Simulation summary

isolated slab with 8 metal-atom layers built from bulk ferroelectric Pca21 ZrO₂ in the (101) orientation, polar axis c, at -1.5% biaxial strain, with 1 × (OH⁻ added on the positive face and H⁺ added on the negative face) per 36 Å² cell | r2SCAN+rVV10 (remark: not checked against measurements) | interplanar spacing of cation planes 1 and 2, indexed from the surface the polarization points toward: 1.699 Å | interplanar spacing of cation planes 2 and 3, indexed from the surface the polarization points toward: 1.848 Å | interplanar spacing of cation planes 3 and 4, indexed from the surface the polarization points toward: 1.855 Å | interplanar spacing of cation planes 4 and 5, indexed from the surface the polarization points toward: 1.858 Å | interplanar spacing of cation planes 5 and 6, indexed from the surface the polarization points toward: 1.827 Å | interplanar spacing of cation planes 6 and 7, indexed from the surface the polarization points toward: 1.940 Å
isolated slab with 5 metal-atom layers built from bulk ferroelectric Pca21 HfO₂ in the (111) orientation, polar axis c, with 1 × (Cl⁻ added on the positive face and H⁺ added on the negative face) per 45 Å² cell | r2SCAN+rVV10 (remark: not checked against measurements) | interplanar spacing of cation planes 1 and 2, indexed from the surface the polarization points toward: 2.940 Å | interplanar spacing of cation planes 2 and 3, indexed from the surface the polarization points toward: 2.934 Å | interplanar spacing of cation planes 3 and 4, indexed from the surface the polarization points toward: 2.942 Å | interplanar spacing of cation planes 4 and 5, indexed from the surface the polarization points toward: 2.927 Å